Computed values

VPt₂S₄Te₂ [C2/m] was studied in DFT-LDA (remark: doubtful), where its spin polarisation near the Fermi level equals 74.07 %.
Within rVV10, CrSeBr [C2/m] (spins up-up-down) is found to have a net moment of 0.33 μB/atom.
NiCuAl [Imma] (external pressure of 3 GPa) was studied in DFT-LDA, where its volume equals 11.7 Å³/atom.
ZrNi₇ [P6̄m2] (constrained to the TaNi₇ lattice) was studied in GGA-PBEsol, where its net moment equals 0.11 μB/atom.